Task: estimate the r²SCAN+rVV10 result for NaPF6 (#173).
Answer: ΔE_f -2.97 eV atom⁻¹

Task: estimate the r2SCAN meta-GGA result for Ba3SrB8S16 (P222).
Answer: ΔE_f -1.12 eV atom⁻¹

Task: estimate the DFT (PBEsol) result for Hf4CN3 (I4/mmm).
Answer: ΔE_f -1.70 eV atom⁻¹

Q: What does r2SCAN meta-GGA give for Cs4MoRe2O12 (I-42d)?
A: The ΔE_f is -2.11 eV atom⁻¹.